First-principles data

Compound & Case & Theory & Remark & Thermochemical threshold energy at 0 K [eV] \\
\hline
the gas-phase dissociative electron attachment e⁻ + MoCl4(NCMe)2 → MoCl3(NCMe)2⁻ (as loosely held pieces) + Cl & NCMe: acetonitrile & r²SCAN-D4//ωB97X-D3(BJ) & not checked against measurements & 1.48 \\
gas-phase dissociative electron attachment e⁻ + AlH(tBu) → AlH + tBu⁻ & - & PBE0-D3(BJ)//ωB97X-D3(BJ) & not checked against measurements & 1.69 \\
gas-phase dissociative ionization e⁻ + IrCp(C2H4) → IrCp⁺ + C2H4 + 2 e⁻ & - & r²SCAN-D4//ωB97X-D3(BJ) & not checked against measurements & 9.59 \\
gas-phase dissociative electron attachment e⁻ + acac → CH3C(O)CHCO⁻ + CH3 & parent molecule: the neutral radical of the acetylacetonato ligand & PBE0-D3(BJ)//ωB97X-D3(BJ) & not checked against measurements & 0.46 \\
gas-phase electron-impact dissociative ionization SiCl(NH2)3 + e⁻ → NH2⁺ + SiCl(NH2)2 + 2e⁻ & - & PBE0-D3(BJ)//ωB97X-D3(BJ) & not checked against measurements & 15.65 \\
dissociative (e,2e) reaction of gas-phase SbCl2I leading to neutral SbClI and the Cl⁺ ion & - & ωB97M-V//ωB97X-D3(BJ) & not checked against measurements & 16.24 \\
gas-phase dissociative electron attachment e⁻ + IrCp(PF3) → Ir(PF3) + Cp⁻ & - & r²SCAN-D4//ωB97X-D3(BJ) & not checked against measurements; a ground state's spin is unsure & 1.60 \\
the gas-phase dissociative ionization e⁻ + FNO → NF + O⁺ + 2 e⁻ & - & B2GP-PLYP-D3(BJ)//ωB97X-D3(BJ) & not checked against measurements & 19.26 \\
the gas-phase dissociative ionization e⁻ + GeCp(OH) → GeCp⁺ + OH + 2 e⁻ & - & CCSD(T)//ωB97X-D3(BJ) & not checked against measurements & 9.41 \\
the gas-phase dissociative ionization e⁻ + MoO2 → MoO + O⁺ + 2 e⁻ & - & B2GP-PLYP-D3(BJ)//ωB97X-D3(BJ) & not checked against measurements & 20.30 \\
the gas-phase ion-pair formation e⁻ + RuF3(NH2) → RuF2(NH2)⁺ + F⁻ + e⁻ & - & ωB97M-V//ωB97X-D3(BJ) & not checked against measurements; a ground state's spin is unsure & 8.95 \\
gas-phase dissociative electron attachment e⁻ + GeH2Me2 → GeH2Me + CH3⁻ & - & ωB97M-V//ωB97X-D3(BJ) & not checked against measurements & 3.30 \\
gas-phase ion-pair dissociation e⁻ + HfH2Cl → HfH2⁺ + Cl⁻ + e⁻ & - & CCSD(T)//ωB97X-D3(BJ) & not checked against measurements & 8.94 \\
gas-phase dissociative electron attachment e⁻ + Ti(OiPr)3 → Ti(OiPr)2 + OiPr⁻ & - & PBE0-D3(BJ)//ωB97X-D3(BJ) & not checked against measurements & 2.93 \\
gas-phase ion-pair formation e⁻ + MoCp(NH2)2 → Mo(NH2)2⁺ + Cp⁻ + e⁻ & - & B2GP-PLYP-D3(BJ)//ωB97X-D3(BJ) & not checked against measurements; a ground state's spin is unsure & 8.52 \\
the gas-phase dissociative electron attachment e⁻ + PdCp → Pd + Cp⁻ & - & PBE0-D3(BJ)//ωB97X-D3(BJ) & not checked against measurements; a structure keeps a stray imaginary mode & 0.13 \\
the gas-phase dissociative ionization e⁻ + TiCl3(O2CH) → TiCl2(O2CH)⁺ + Cl + 2 e⁻ & - & PBE0-D3(BJ)//ωB97X-D3(BJ) & not checked against measurements & 11.48 \\
dissociative attachment process e + AsF2 → F⁻ + AsF in the gas phase & - & CCSD(T)//ωB97X-D3(BJ) & not checked against measurements & 1.20 \\
the gas-phase ion-pair formation e⁻ + GeMe(OH) → GeMe⁺ + OH⁻ + e⁻ & - & B2GP-PLYP-D3(BJ)//ωB97X-D3(BJ) & not checked against measurements & 9.62 \\
gas-phase dissociative ionization e⁻ + TaEtCl3 → TaCl3 + C2H5⁺ + 2 e⁻ & - & ωB97M-V//ωB97X-D3(BJ) & not checked against measurements; a ground state's spin is unsure; spin-contaminated & 10.64 \\
dissociative attachment process e + MoF3 → F⁻ + MoF2 in the gas phase & - & r²SCAN-D4//ωB97X-D3(BJ) & not checked against measurements & 2.19 \\
gas-phase dissociative electron attachment e⁻ + C5Me5 → C9H12⁻ (SMILES CC1=C(C)C(C)=C(C)[C]1) + CH3 & parent molecule: pentamethylcyclopentadienyl radical & B2GP-PLYP-D3(BJ)//ωB97X-D3(BJ) & not checked against measurements & 3.06 \\
gas-phase dissociative ionization e⁻ + TiCl3(NEt2) → TiCl3 + NEt2⁺ (rearranged) + 2 e⁻ & - & B2GP-PLYP-D3(BJ)//ωB97X-D3(BJ) & not checked against measurements & 8.50 \\
gas-phase dissociative electron attachment e⁻ + HfCp(OH)3 → Hf(OH)3⁻ + Cp & - & ωB97M-V//ωB97X-D3(BJ) & not checked against measurements & 3.74 \\
the gas-phase ion-pair formation e⁻ + InMe3(C2H4) → InMe3⁻ + C2H4⁺ + e⁻ & - & r²SCAN-D4//ωB97X-D3(BJ) & not checked against measurements & 10.12 \\
InF(g) + e⁻ → In(g) + F⁻(g) & - & ωB97M-V//ωB97X-D3(BJ) & not checked against measurements & 2.01 \\
gas-phase dissociative electron attachment e⁻ + SiEt2Cl2 → SiEtCl2 + C2H5⁻ & - & CCSD(T)//ωB97X-D3(BJ) & not checked against measurements & 4.07 \\
the gas-phase dissociative electron attachment e⁻ + SiCl3(Me-amd) → SiCl2(Me-amd) + Cl⁻ & Me-amd: N,N'-dimethylacetamidinato & B2GP-PLYP-D3(BJ)//ωB97X-D3(BJ) & not checked against measurements & 1.07 \\
gas-phase ion-pair formation e⁻ + GaF3(thf) → GaF3⁻ + THF⁺ + e⁻ & thf: tetrahydrofuran & ωB97M-V//ωB97X-D3(BJ) & not checked against measurements & 8.80 \\
the gas-phase dissociative ionization e⁻ + ZrCpH → ZrCp⁺ + H + 2 e⁻ & - & PBE0-D3(BJ)//ωB97X-D3(BJ) & not checked against measurements & 8.47 \\
GeH2Br⁻ formation by electron attachment to gas-phase GeH3Br with loss of a neutral hydrogen atom & - & CCSD(T)//ωB97X-D3(BJ) & not checked against measurements & 1.10 \\
the gas-phase dissociative electron attachment e⁻ + Si(OMe)3(OPh) → Si(OMe)3 + OPh⁻ & - & ωB97M-V//ωB97X-D3(BJ) & not checked against measurements & 2.44 \\